Calculated properties

double perovskite La<sub>2</sub>MnTiO<sub>6</sub> by r2SCAN+U => rigidity modulus 72.0 GPa, tensile modulus 188 GPa, transverse contraction ratio 0.30, mass density 6.19 g/cm³, bulk modulus B 158 GPa, universal anisotropy index A^U 0.16
SrAlO(BO<sub>3</sub>) [Pccn] by r²SCAN => electric field gradient V<sub>zz</sub> at Sr 9.69 ×10²¹ V/m², electric field gradient asymmetry η at the strontium nucleus 0.21, abs(C<sub>Q</sub>) for Sr 71.4 MHz, maximum strontium nuclear quadrupole resonance (NQR) frequency 11.9 MHz, electric field gradient V<sub>zz</sub> at Al -2.53 ×10²¹ V/m², electric field gradient asymmetry η at the aluminum nucleus 0.42
Ac<sub>2</sub>Ni<sub>2</sub>Se [R-3m] by r2SCAN+rVV10 => enthalpy of formation -1.00 eV per atom
C<sub>22</sub>H<sub>26</sub>F<sub>6</sub>N<sub>6</sub>O<sub>8</sub>PtS<sub>2</sub> [P-1] by r2SCAN+rVV10 => F 2p orbital occupancy per atom 5.1, occupied F 2p band centre relative to the VBM -6.61 eV